First-principles data

r²SCAN gives Sn5Ge7 in Cm a density of states within about 0.4 eV of the Fermi level of 0.068 states/eV per atom.

r2SCAN+SOC predicts that neutral Ti_Ru (next to 8 Ru and 4 Ti) in NbRu6Ti in P4/mmm, tetragonal (32-atom cell) has a density of states within about 0.4 eV of the Fermi level of 1.083 states/eV per atom.

HSE predicts that P_Te (next to 2 V and 1 Zr) in a sheet of Te6V2Zr (1 in 18) (remark: doubtful: it includes the strain energy of another functional's geometry) has a substitution energy of 1.11 eV.

r²SCAN predicts that P_Ti in CaO4Ti2 in Cmcm, orthorhombic (25% P) has a density of states within about 0.4 eV of the Fermi level of 0.246 states/eV per atom.